DFT (LDA) run on C3H5AuClN (P21/m) (remark: doubtful: it includes the strain energy of another functional's geometry) finished: E_form = -0.13 eV atom⁻¹
OFR2 run on HfTiIr4Zn2 (I-4m2) finished: DOS near E_F (about ±0.4 eV) = 0.415 states/eV per atom